Computed values

| Compound | Symmetry | System | Method | Remark | Result |
|---|---|---|---|---|---|
| α-Al2O3 | R-3c | calcium–hydrogen defect pair (Ca_Al–H_i), charge 0, C1 symmetry, local vibrational mode: the highest of 2, mainly a stretch of O-H | r2SCAN | the neighbours' giving way would lower it by roughly 3% | anharmonic fundamental wavenumber without mode coupling 3212 cm-1; first-overtone band position including anharmonicity 6219 cm-1; anharmonic fundamental ν01 after H → D isotopic substitution 2375 cm-1; anharmonic H/D frequency ratio 1.352; relative frequency shift due to anharmonicity Δν_anh/ν_harm -5.9 % |
| amorphous mixed oxide of indium, gallium and zinc in the atomic proportions 1:1:2 | - | O atom (bonded to 1 Ga and 2 Zn at 1.89 to 1.95 Å), defect-free, quenched sample 4 | r2SCAN with semicore states | such values missed their lab check; a learned potential made the glass | oxygen-17 quadrupolar coupling C_Q 4.86 MHz |
| Ga vacancy with added 3 H near the interface of amorphous Al2O3 on amorphous InGaZnO4 | - | 0.4 Å into the amorphous InGaZnO4 from interface 1 | r2SCAN | one site in one model; this method missed its lab check | O–H separation at charge state 0 0.982 Å; O-H stretch harmonic vibrational frequency in the 0 charge state 3428 cm-1; anharmonic O-H stretch vibration wavenumber, q = 0 3172 cm-1; harmonic O-D bond-stretching wavenumber, charge state q = 0 2495 cm-1; O-D local vibrational mode (LVM) frequency with anharmonic correction, charge state 0 2361 cm-1 |
| Si-site C at the (101) twin boundary in the C54 phase of TiSi2 | - | substituting for Si 2.1 Å from the boundary plane, one solute atom per 0.80 nm², with a the shortest axis and c the longest | r2SCAN | not checked against measurements | ΔE_seg from a substitutional site in bulk TiSi2 (negative = attractive) 0.08 eV |
| SiC | P63mc | As on Si's site at the triple Shockley stacking fault (5,3) on (0001), 4H polytype, Zhdanov numbers counted towards the Si face, charge +1 | PBEsol on rescaled r2SCAN geometries (VASP) | not checked against measurements; uncertain by about 0.01 eV from the potential step across the fault | energy change on moving the guest from a bulk cubic site on its lower-energy side of the polar fault to the site nearest the fault plane (negative if bound) 0.152 eV; energy change on moving the guest from a bulk cubic site on its lower-energy side of the polar fault to the lowest-energy site near the fault (negative if bound) 0.085 eV |
| clean Ru(0001) | - | reaction Hf(NMe2)4 → C8H23HfN4* + H* (by C-H scission; Hf(NMe2)4 = tetrakis(dimethylamido)hafnium) at a full inhibitor layer of hexamethyldisilazane (bound by SiMe3(NHSiMe3) → Si2C6H18N* + ½ H2; 1.9 per nm²), 1.57 nm² cell, gas at 10 Pa | transition-state theory on optB88-vdW//r2SCAN+rVV10 | not checked against measurements; assumes that the H is carried off; other bonds change too; with estimated vibrations | base-10 logarithm of the per-site net rate in s⁻¹ at 150 °C, assuming no competing reactions -6.5; base-10 logarithm of the per-site net rate in s⁻¹ at 250 °C, assuming no competing reactions -6.6; base-10 logarithm of the per-site net rate in s⁻¹ at 350 °C, assuming no competing reactions -6.6 |
| aqueous half-reaction [Cu(H2O)6]²⁺ + e⁻ ⇌ [Cu(H2O)4]⁺ + 2 H2O | - | - | ωB97M-V/C-PCM//B3LYP-D4 with no outer waters and a literature proton hydration energy | the same calculation in ωB97M-V/SMD missed its lab check | standard electrode potential vs SHE 0.94 V |
| gas-phase ion-pair formation e⁻ + SiMeI3 → SiI3⁻ + CH3⁺ + e⁻ | - | - | CCSD(T)//ωB97X-D3(BJ) | not checked against measurements | thermochemical threshold at 0 K 10.17 eV |
| gas-phase dissociative ionization e⁻ + Rh(EtCp)(CO) → Rh(CO) + EtCp⁺ + 2 e⁻ | - | - | ωB97M-V//ωB97X-D3(BJ) | not checked against measurements; a ground state's spin is unsure | thermochemical threshold at 0 K 10.79 eV |
| HfO2 (polar orthorhombic Pca2₁) doped with Cr on 12.5% of the cation sublattice and charge-balanced by vacancies on 3.12% of O sites | - | stress-free, one quasi-random Hf28Cr4O62 cell, single domain, axis 1 the long one and 3 along the polarization as counted from fluorite | PBEsol | not checked against measurements | stiffness tensor element c11 352 GPa; stiffness tensor element c22 366 GPa; stiffness tensor element c33 374 GPa; stiffness tensor element c23 133 GPa; stiffness tensor element c13 116 GPa; stiffness tensor element c12 145 GPa |
| diamond cubic Si | Fd-3m | Au on Si's site next to N on Si's site, charge +1, spin 1/2, about C1 symmetry, nucleus: Si with 4 Si at 2.32 to 2.36 Å, 6.09 Å from the atom with the most spin | PBEsol on HSE06 geometries | the isotropic part lacks core polarization | isotropic ²⁹Si hyperfine parameter A_iso -10.5 MHz; anisotropic ²⁹Si hyperfine constant b (A∥ = a + 2b) -4.41 MHz |
| amorphous HfO2 with 6.7 OH/nm² | - | reaction O-H* + Ti(OiPr)4 → O-Ti(OiPr)3* + iPrOH (first ligand exchange), 1.19 nm² cell | rev-vdW-DF2//r2SCAN+rVV10 | r2SCAN+rVV10 missed its lab check on barriers; one patch of a glass that a learned potential made | effective energy barrier including the desorption step (largest climb from any state to any later state) 1.22 eV |
| clean W(110) | - | surface W atom (bonded to 10 W, and to Ge of the adsorbate; 0.1 Å above the adsorbate-free surface's top heavy atom) beside reacted GeH4 (split into GeH (on W) and 3 × H (on W)), coverage 0.88 per nm² | r2SCAN on r2SCAN+rVV10 geometries | other products may be lower | ground-state QTAIM charge of W 0.08 e; Bader atomic charge q(W) in the core-hole final state, hole charge counted -0.50 e |
| isolated slab with 6 metal-atom layers built from bulk non-polar Pbcn ZrO2 in the (100) orientation | - | indexed on a 5.0 × 5.6 × 5.2 Å cell, bare | one-shot HSE06 on r2SCAN+rVV10 orbitals and geometries | not checked against measurements; the Pbcn crystal isn't quite a minimum; it may have no barrier to the lower form; only metastable; the k-mesh can miss a band edge | ionisation energy on the higher-vacuum-level side 7.82 eV; IE (lower-E_vac face) 7.80 eV; E_vac − E_CBM at the surface with the higher vacuum level 3.02 eV; depth of the conduction band minimum below the lower of the two surface vacuum levels 2.99 eV; calculated VBM–CBM gap (counting any surface states) 4.80 eV |
| alpha-Si3N4 | P31c | interstitial Ag, with the pure elements as reservoirs | r2SCAN with HSE06 band edges | a lower state may be missing; not checked against measurements | formation energy with the Fermi level at midgap 2.58 eV; favoured charge state with the Fermi energy at the middle of the band gap 1 e |
| MoN(CO) adsorbed on Mo/N-terminated β-Mo2N(001) | - | - | rev-vdW-DF2 | this method missed its lab check | ΔEf (vs. Mo(s), CH4(g), H2O(g), NH3(g), H2(g)) 2.07 eV |
| surface reaction HCl(ads) → Cl(ads) + H(ads) on Al/Ir-terminated IrAl(110) | - | - | r2SCAN+rVV10//rev-vdW-DF2 | the same calculation in rev-vdW-DF2 missed its lab check; the saddle is mainly another motion than the bond's breaking | ETS − EIS, with the adsorbed reactant as initial state 0.01 eV; transition-state energy referenced to the vapour-phase reactant -0.27 eV |
| rutile GeO2 | - | germanium–oxygen divacancy (V_Ge–V_O), in its lowest form at each charge | HSE06 | not checked against measurements | Ω_rel for q = -1 with EF at the valence-band maximum 5.9 Å³; relaxation volume ΔV_rel of the -1 charge state, Fermi energy at the conduction band edge -2.6 Å³ |
| the reaction RuCl2(CO)3* + AlH2* → RuCl(CO)3* + AlH2Cl* on Al-terminated RuAl(100) | - | - | harmonic transition-state theory on r2SCAN+rVV10//rev-vdW-DF2 | the same calculation in rev-vdW-DF2 missed its lab check on barriers; only an estimate, as no saddle converged | log10 of the forward reaction rate per site in s⁻¹ at unit coverages and 200 °C 5.7; log10 of the forward reaction rate per site in s⁻¹ at unit coverages and 300 °C 7.0; log10 of the forward reaction rate per site in s⁻¹ at unit coverages and 400 °C 7.9; base-10 logarithm of the per-site reverse rate constant in s⁻¹ at 300 °C and unit coverages -2.6 |
| free pair of neutral boron and tantalum atoms | - | lowest electronic state found, head-on collision, by centre-of-mass energy | scalar-relativistic MP2 | not checked against measurements; lacks spin-orbit coupling, which matters here; less sure, as one determinant describes the pair poorly | distance of closest approach at 1 eV 1.459 Å; distance of closest approach at 3 eV 1.383 Å; distance of closest approach at 10 eV 1.242 Å |
| V_O defect in the interface region of a-SiO2 on a-InGaZnO4 | - | 1.3 Å into the amorphous InGaZnO4 from interface 1 | HISS | one site in one model; one charge is only metastable; the glass itself may hold the carrier; a lower structure may be missing; the same calculation in HSE06 missed its lab check | +2/+1 trap level above the valence band edge of amorphous InGaZnO4 4.04 eV |
| zincite (ZnO) | - | interstitial nitrogen atom (N_i), net spin 2 μB at charge +1 and 1 μB at charge 0 | DD-r2SCAN | from an extrapolated curve; such barriers missed their lab check, and real ones can be far lower | electron capture barrier Eb (classical, CCD, initial charge state q = +1) 0.03 eV; Eb (Marcus), electron capture, q = +1 0.02 eV; Marcus barrier for hole capture in charge state 0 0.31 eV |
| diamond-cubic Ge | Fd-3m | Ag on Ge's site, net spin 2 μB at charge -1 and 1 μB at charge -2 | DD-r2SCAN | the spin is unsure; such values missed their lab check | Eem for electron capture at q = -1 (vertical, if radiative) 0.11 eV; vertical electron photoionization energy of the defect in charge state -2 0.24 eV; vertical optical emission energy, defect to valence band, charge -2 before capture 0.46 eV; vertical absorption energy for exciting a valence band electron to the defect at charge -1 0.60 eV |
| gas-phase dissociation GeCl3(OtBu) → GeCl2(OtBu) + Cl | - | - | r2SCAN-D4//ωB97X-D3(BJ) | not checked against measurements | bond dissociation energy (BDE) at 0 K 3.75 eV |